Computed values

Task: estimate the r²SCAN on r²SCAN+rVV10 geometries result for an N atom (in C6H18N3Si; bonded to 2 C and Si, and to Si of the surface; N-C 1.49 to 1.50 Å, N-Si 2.02 Å, N-surface Si 1.81 Å) of reacted SiH(NMe2)3 (split into C6H18N3Si (on N and Si) and H (on N)) on bare (0001) β-Si3N4 (adsorption density 0.67 nm⁻²) (remark: the surface is metastable, as it has a lower form; other products may be lower).
Answer: ground-state q_Bader(N) -1.60 e, atoms-in-molecules (AIM) charge on N with the core vacancy present and its charge counted -1.38 e and number of electrons gained by the adsorbate on core-hole formation from Bader analysis, which overestimates the charge transfer 0.21

Task: estimate the r2SCAN result for P on N's site in wurtzite AlN (space group P63mc) (charge +4) (remark: metastable, as the same atoms form a lower defect).
Answer: N Bader charge (one atom, 3.5 Å from the defect center) -2.39 e, N Bader charge (one atom, 3.6 Å from the defect center) -2.38 e, Al Bader charge (one atom, 4.4 Å from the defect center) 2.39 e and N Bader charge (one atom, 4.6 Å from the defect center) -2.45 e

Task: estimate the r²SCAN on r²SCAN+rVV10 geometries result for an N atom (in C8H25N4Sn; bonded to H, 2 C and Sn) of reacted Sn(NMe2)4 (turned into C8H25N4Sn (with H from the slab, on Hf and O)) on hydroxylated m-HfO2(-111) with 2.3 terminal OH, 2.3 bridging OH and 2.3 H2O per nm² (adsorption density 0.76 nm⁻²) (remark: other products may be lower).
Answer: ground-state q_Bader(N) -1.19 e, atoms-in-molecules (AIM) charge on N with the core vacancy present and its charge counted -1.21 e and number of electrons gained by the adsorbate on core-hole formation from Bader analysis, which overestimates the charge transfer 0.12

Q: What does r2SCAN give for an O–N defect pair (O(N)–N(B)) in hexagonal BN (defect charge -1, lattice constants taken from experiment)?
A: The N Bader charge (one atom, 1.2 Å from the defect center) is -0.34 e, the average net Bader charge of 2 nitrogen atoms at a distance of 1.9 Å from the defect centre is -1.60 e, the average net Bader charge of 2 boron atoms at a distance of 2.0 Å from the defect centre is 2.27 e, the average net Bader charge of 2 boron atoms at a distance of 2.5 Å from the defect centre is 2.18 e, the N Bader charge (one atom, 2.5 Å from the defect center) is -2.22 e and the N Bader charge (one atom, 2.6 Å from the defect center) is -2.22 e.

Q: What does r2SCAN give for a Te–N defect pair (Te(As)–N(As)) in cubic GaAs (charge +1, atom: N with 4 Ga at 2.03 to 2.08 Å, part of the defect)?
A: The N Bader charge q (ground state) is -1.34 e.

Q: What does r²SCAN on r²SCAN+rVV10 geometries give for a surface N atom (bonded to 3 Ga, and to C of the adsorbate; 0.3 Å below the adsorbate-free surface's top heavy atom) beside intact adsorbed CO2 on bare GaN(10-10) (coverage 1.01 per nm²)?
A: The ground-state q_Bader(N) is -1.51 e and the atoms-in-molecules (AIM) charge on N with the core vacancy present and its charge counted is -1.30 e.